DFT results

Compound  Space group  System  Theory  Remark  Result  measured
the gas-phase dissociative ionization e⁻ + CoCp(CO)(N2) → CoCp(CO)⁺ + N2 + 2 e⁻  -  -  r²SCAN-D4//ωB97X-D3(BJ)  not checked against measurements; a ground state's spin is unsure  thermochemical threshold at 0 K 8.34 eV  -
Al  Fm3̄m, no. 225  (335)-oriented surface, off-cut from (111), not reconstructed  LDA on rescaled PBEsol geometries  not checked against measurements  E_vac − E_F 4.30 eV  Al (Fm-3m): work function 4.28 eV (clean metal electrode)
InGaZnO₄ (amorphous)  -  O atom (neighbours Ga at 1.81 Å (which has 3 O), Zn at 2.06 Å (4 O), In at 2.19 Å (5 O); 2.81 Å from the defect) at an O vacancy (charge +1; the missing O was bonded to 1 In, 1 Ga and 2 Zn; nearest metals Ga at 1.8 Å, Zn at 2.1 Å, Zn at 2.1 Å, In at 2.7 Å and In at 3.2 Å)  LAK on r²SCAN geometries  not checked against measurements; a learned potential made the glass; this form is never the stable one in HSE06  ¹⁷O isotropic hyperfine coupling constant -57.6 MHz; principal ¹⁷O HFCC (smallest in magnitude) -41.6 MHz; intermediate-magnitude principal component of the oxygen-17 hyperfine interaction -42.4 MHz; principal ¹⁷O HFCC (largest in magnitude) -88.8 MHz  -
gas-phase reaction WF5 + SiH4 → WHF4 + SiH3F  -  -  transition-state theory on r²SCAN-D4//PBE0-D3(BJ)  not checked against measurements  decadic logarithm of the rate per molecule (s⁻¹) at T = 200 °C with 100 Pa of the co-reactant -1.2; decadic logarithm of the rate per molecule (s⁻¹) at T = 300 °C with 100 Pa of the co-reactant -0.6; decadic logarithm of the rate per molecule (s⁻¹) at T = 400 °C with 100 Pa of the co-reactant -0.2  -
aqueous-phase Si–H scission by H₂F₃⁻ in the Si(SiH₃)₃-H cluster model of Si  -  3 additional explicit water molecules, 1 M etchant, associative mechanism  LC-ωPBE-D3(BJ)/SMD//B3LYP-D4  this method missed its lab check; the change with temperature is unreliable  log10 of the Eyring rate constant per bond (s⁻¹) at 80 °C and 1 M etchant -2.2  -
gaseous Mo(acac)  -  name: (acetylacetonato)molybdenum  r²SCAN-D4//ωB97X-D3(BJ)  not checked against measurements; a ground state's spin is unsure  vertical IP 5.81 eV; adiabatic ionization energy (AIE) 5.36 eV; vertical first electron affinity 0.58 eV; AEA 0.95 eV; VDE of the anion 0.97 eV  -
gas-phase BCl₃(PH₃) fragmentation yielding BCl₃ and PH₃  -  -  r²SCAN-D4//ωB97X-D3(BJ)  not checked against measurements  BDE(0 K) 0.24 eV  -
AgCl(100) slab  -  reaction Ag(NH3)* + Cl* → Ag vacancy + AgCl(NH3)(g) at a top Ag atom (originally bonded to 4 Cl), surface area of 1.81 nm² per cell  rev-vdW-DF2//r²SCAN+rVV10  not checked against measurements; the whole slab distorted, so it may not be the real surface  E_des(etch product) 1.71 eV  -
gaseous TiCl(OMe)  -  name: chloro(methoxo)titanium  binary-encounter-Bethe (BEB) theory on Hartree-Fock orbitals with an ωB97M-V threshold  not checked against measurements; Hartree-Fock's electronic state may differ from DFT's  ⟨σ_ion v⟩ for Maxwellian electrons at kT_e = 2 eV 3.8e-16 m³/s; ⟨σ_ion v⟩ for Maxwellian electrons at kT_e = 3 eV 2.6e-15 m³/s; ⟨σ_ion v⟩ for Maxwellian electrons at kT_e = 5 eV 1.6e-14 m³/s; ⟨σ_ion v⟩ for Maxwellian electrons at kT_e = 10 eV 7.8e-14 m³/s  -
Si  -  platinum–indium defect pair (Pt_Si–In_Si), charge -1, atom: Si with 3 Si at 2.31 to 2.35 Å and 1 Pt at 2.32 Å, 2.3 Å from the defect  PBEsol ΔSCF on r²SCAN geometries  such values missed their lab check; one k-point can split like atoms by about 0.3 eV; the frozen core may make Si's shifts 10 to 20% too large  ΔE_B(Si 2p) relative to the perfect crystal -0.86 eV  -
CH₃NCCH₂ on the Si-terminated (111) surface of NiSi₂  -  -  rev-vdW-DF2  this method missed its lab check on binding energies  adsorption Gibbs free energy ΔG_ads(T, p) at T = 200 °C and p = 10 Pa, harmonic approximation -0.67 eV; adsorption Gibbs free energy ΔG_ads(T, p) at T = 300 °C and p = 10 Pa, harmonic approximation -0.37 eV; adsorption Gibbs free energy ΔG_ads(T, p) at T = 400 °C and p = 10 Pa, harmonic approximation -0.08 eV  -
Zr₆CoAs₂  P6̄2m, no. 189  r2SCAN-optimized geometry  r²SCAN + Boltzmann transport with a constant relaxation time  this method missed its lab check on Hall coefficients for a constant mean free path; so anisotropic that a polycrystal's value can lie far from the mean  ordinary R_H at 295 K (H ∥ a, low-field limit, negative if electron-like) -1.56 ×10⁻¹⁰ m³/C; ordinary Hall coefficient R_0 in the low-field limit (T = 295 K, H ∥ c, negative for electrons) 4.40 ×10⁻¹⁰ m³/C; direction-averaged ordinary low-field Hall coefficient R_H at 295 K (negative for electrons) 0.428 ×10⁻¹⁰ m³/C  -
gaseous InCl(OiPr)  -  name: chloro(isopropoxo)indium  binary-encounter-Bethe (BEB) theory on Hartree-Fock orbitals with an ωB97M-V threshold  not checked against measurements  electron-impact total ionization cross section (TICS) at 10 eV 0.173 Å²; electron-impact total ionization cross section (TICS) at 12 eV 0.454 Å²; electron-impact total ionization cross section (TICS) at 15 eV 1.96 Å²; electron-impact total ionization cross section (TICS) at 20 eV 5.42 Å²; electron-impact total ionization cross section (TICS) at 30 eV 10.4 Å²; electron-impact total ionization cross section (TICS) at 50 eV 14.9 Å²  -
SiHI₂/CoSi(100) with mixed Co/Si termination  -  -  rev-vdW-DF2  -  d_Si–H of the adsorbed species 1.78 Å  -
a-SiN:H ([H] = 20 at.%, cell composition Si₄₄N₆₂H₂₆)  -  reaction Si-H + NH3 → Si-NH2 + H2 of one molecule with one Si-H bond, attack at Si with bonds of 1.48 Å to H and 1.78, 1.81 and 1.82 Å to N, leaving H attached to 1 Si, at one 1.48 Å bond selected for a low-energy TS  r²SCAN+rVV10  not checked against measurements; the glass is a bond-switching model  initial-state energy (molecule next to the bond) referenced to the free gas and the bare glass -0.66 eV  -
otherwise H-covered Ge(001)-2×1, strained by −3.0% in its plane  -  reaction Cl* + H* → HCl(g) (recombinative desorption) at the two atoms of one dimer (Ge-Cl and Ge-H), 2.41 nm² cell  r²SCAN+rVV10  -  TS distance between the Cl and H atoms that become bonded 1.41 Å; transition-state interatomic distance of the Ge–H bond broken in the reaction 2.10 Å; transition-state interatomic distance of the Ge–Cl bond broken in the reaction 2.65 Å; ν_i(TS), lower bound 126 1/cm  -